Simulation summary

r2SCAN+rVV10 with HSE06 band edges run on Ia3̄ Y₂O₃(110)/Pm3̄m SrTiO₃(110) heterointerface finished: Ev(Y₂O₃) - Ev(SrTiO₃) = 0.506 eV, Ec(Y₂O₃) - Ec(SrTiO₃) = 2.85 eV
r2SCAN run on tetragonal Mn₇Fe₂Co₃Ni₆ [P4/mmm] finished: theoretical density = 7.78 g/cm³, decomposition energy ΔEd (compound minus competing phases) = 1 meV per atom, cohesive energy (E_coh) = 4.39 eV atom⁻¹, density of states at the Fermi energy = 0.33 per eV per atom
r2SCAN run on tetragonal YGa₂ [P4₂/mmc] finished: theoretical density = 6.06 g/cm³, decomposition energy ΔEd (compound minus competing phases) = 7 meV per atom, cohesive energy (E_coh) = 4.03 eV atom⁻¹, density of states at the Fermi energy = 0.44 per eV per atom
r2SCAN+rVV10 with HSE06 band edges run on Fm3̄m KF(100)/Pnma Sr₃GeO(010) heterointerface finished: Ev(KF) - Ev(Sr₃GeO) = -6.86 eV, Ec(KF) - Ec(Sr₃GeO) = 0.887 eV